C-site O in 4H-SiC (4H, C(h) site, q = +1, S = 1/2, n_def = 1×10²⁰ cm⁻³, no phonon-carrier scattering) was studied in r²SCAN + T-matrix and Boltzmann transport (remark: this method missed its lab check on dopants that give free carriers; the defect's scattering is probably a little low; leaves out scattering by the defect's spin or reorientation), where its κL (⊥ c, 300 K) equals 215 W/mK and its phonon thermal conductivity parallel to the c-axis at T = 300 K equals 199 W/mK.